Formula & Symmetry & Theory & Remark & Result \\
\hline
BaSrZrPdO6 & F-43m & r2SCAN+D3(BJ) & doubtful & directional harmonic mean hole mass ⟨1/m$_{h}$*⟩⁻¹ 2.270 m₀ \\
Cd$_{3}$Cu & Pmm2 & PET-OMAD-S (machine-learned potential) & - & B$_{0}$ 84 GPa \\